| compound | symmetry | system | functional | remark | result |
|---|---|---|---|---|---|
| Ru_Pd point defect in a free-standing Cairo-pentagonal PdSe2 monolayer | - | - | rev-vdW-DF2 | not checked against measurements | formation energy when neutral (from hcp Ru and fcc Pd) 2.03 eV |
| amorphous In-Ga-Zn oxide (In:Ga:Zn = 1:3:2) | - | Ga atom (neighbours O at 1.82, 1.85, 1.86 and 1.91 Å; nearest metal Zn at 3.13 Å; 4.74 Å from the defect) at an O vacancy holding one H (charge 0; as H on metal; the missing O was bonded to 2 In and 1 Ga; nearest metals In at 1.7 Å, In at 2.0 Å, Ga at 2.2 Å, Zn at 3.4 Å and Zn at 3.5 Å) | HSE06 on r²SCAN geometries | not checked against measurements; a learned potential made the glass; this method's Ga and In couplings were 30 to 70% too small in two measured radicals; the isotropic part lacks core polarization; this form is never the stable one in HSE06 | isotropic ⁶⁹Ga hyperfine interaction A_iso 46.0 MHz; principal value of A(⁶⁹Ga) with the smallest magnitude 44.2 MHz; ⁶⁹Ga HFC tensor principal value of intermediate magnitude 44.5 MHz; gallium-69 principal hyperfine parameter A of largest magnitude 49.3 MHz |
| a-Ga2O3 | - | O atom (bonded to 3 Ga at 1.82 to 1.92 Å) (the lower in coupling of 2 such), defect-free, quenched sample 2 | r²SCAN with semicore states | such values missed their lab check; a learned potential made the glass | ¹⁷O C_Q 4.97 MHz |
| amorphous mixed oxide of indium, gallium and zinc in the atomic proportions 1:3:6 | - | Zn atom (bonded to 4 O; 2.09 Å from the defect) at an O vacancy (charge 0; the missing O was bonded to 1 Ga and 3 Zn; nearest metals Zn at 2.1 Å, Zn at 2.1 Å, Zn at 2.5 Å, Ga at 2.6 Å and Ga at 3.1 Å) | LAK on r²SCAN geometries | such values missed their lab check; a learned potential made the glass | ⁶⁷Zn C_Q 41.5 MHz |
| bare Mo(110) | - | Mo(CO)6 adsorbed on a full inhibitor layer of butylphosphonic acid (bound by BuPO3H2 → PC4H10O3* + ½ H2; 5.9 per nm²), 1.54 nm² cell, gas at 10 Pa | transition-state theory on optB88-vdW//r²SCAN+rVV10 | not checked against measurements; its electronic state is in doubt; with estimated vibrations | log10 of the equilibrium fractional coverage by the intact molecule at 250 °C, ignoring reactions -8.9 |
| AlPd | #198 | Al_Pd-V_Pd pair | r2SCAN meta-GGA | not checked against measurements | volume of migration 5.9 Å³; harmonic transition state theory (hTST) attempt frequency 13 THz; imaginary mode frequency at the transition state (absolute value) 2.6 THz |
| a-InGaZnO4 | - | In atom (with a share of the trapped electrons; neighbours O at 2.13, 2.20, 2.29 and 2.33 Å; nearest metal Zn at 2.66 Å; 1.62 Å from the defect) at an O vacancy (charge 0; the missing O was bonded to 1 In, 2 Ga and 1 Zn; nearest metals In at 1.6 Å, Zn at 2.0 Å, Ga at 2.3 Å, Ga at 2.5 Å and Ga at 2.8 Å) | r2SCAN meta-GGA | a learned potential made the glass | number of s electrons gained within the atom's sphere on introducing the defect 0.17 |
| AlMe2Cl adsorbed on Si0.5Ge0.5(100)-(2×1), with one Cl on each dimer atom | - | coverage 0.82 per nm², intact | rev-vdW-DF2//r²SCAN+rVV10 | not checked against measurements; one random arrangement of the alloy; at best metastable, as a reacted form is lower in r2SCAN+rVV10 | adsorption energy referenced to ½ [Me2AlCl]2 0.17 eV |
| Y-doped ferroelectric orthorhombic HfO2 (Pca2_1, 12.5% of cation sites) with charge-compensating vacancies on 3.12% of the O sites and the dopants successively filling adjacent cation planes perpendicular to the a axis | - | stress-free, Hf28Y4O62 cell, uniform polarization reversal through the tetragonal structure | r²SCAN+rVV10 | not checked against measurements; the tetragonal structure is distorted; the reversed state isn't stable | barrier toward the tetragonal phase 41.5 meV per formula unit |
| gaseous BMe2(NH2) | - | name: aminodimethylborane | ωB97M-V//ωB97X-D3(BJ) | not checked against measurements | adiabatic ionization potential 9.65 eV |
| amorphous mixed oxide of indium, gallium and zinc in the atomic proportions 1:1:2 | - | O atom (neighbours Ga at 1.85 Å (which has 4 O), Zn at 1.96 Å (4 O), Zn at 2.06 Å (4 O), In at 2.27 Å (6 O); 2.86 Å from the defect) at an O vacancy (charge +2; the missing O was bonded to 1 In, 1 Ga and 2 Zn; nearest metals Zn at 2.4 Å, In at 2.4 Å, Zn at 2.6 Å, Ga at 2.8 Å and Ga at 3.6 Å) | r2SCAN meta-GGA | not checked against measurements; a learned potential made the glass; includes a lasting rearrangement of the glass; without the cell's charged background, about 0.2 eV higher per unit of positive charge; with the core hole its sign may differ | initial-state O 1s binding energy relative to the average for oxygen in the defect-free film 0.64 eV; initial-state chemical shift of the O 1s XPS binding energy from the same atom's defect-free value 1.36 eV |
| substrate-free HfO2 film with a thickness of 4 cation layers, cut parallel to the (011) plane of the polar Pca21 crystal | - | polar axis c, 1×2 cell, with 1 × (O²⁻ added on the positive face and O²⁻ taken off on the negative face) per 74 Å² cell, faces named by its polarization as cut | one-shot HSE06 on r²SCAN+rVV10 orbitals and geometries | not checked against measurements; the film left that phase as it relaxed, and what it became depends on the search; the k-mesh can miss a band edge | IP of the P+ surface 7.37 eV; ionisation energy I of the surface with negative bound charge 6.56 eV; electron affinity of the positive polar surface 2.34 eV; electron affinity of the negative polar surface 1.54 eV; calculated electronic band gap (counting any surface states) 5.02 eV |